Calculated properties

monoclinic oxalic acid (C2H2O4) in P2_1/c, #14 | QSGW | calculated direct band gap: 8.378 eV
hexagonal Rh5Mg in P-62m, #189, +2% (0001) biaxial strain | N12 | near-Fermi-level density of states (DOS, window half-width ≈ 0.2 eV): 1.321 states/eV per atom | strain energy: 12.80 meV per atom | ⟨σ∥⟩ (tension positive): 6.952 GPa